{"compound": "Mn4 Sc4 Si7", "space_group": "Fmmm, #69", "method": "DFT (PBE)", "largest single-site spin moment (m_max) [Bohr magnetons]": 1.480}